Within r2SCAN, a Cd_In center in ZrNi4In [F-43m] (1-in-4 replacement) is found to have a substitutional energy of 0.22 eV.
YCu2Zn [Pnma] was studied in HSE06 (remark: doubtful: it includes the strain energy of another functional's geometry), where its formation energy per atom equals -0.27 eV/atom.
A neutral Zr-on-Ga antisite in Zr4CoGa [P4/mcc] (24-atom cell, from the pure elements) was studied in r2SCAN, where its formation energy equals 1.97 eV.
V5GaB2 [I4/mcm] was studied in PBEsol, where its mean density of states in a window of roughly ±0.4 eV centred on EF equals 0.618 states/eV per atom.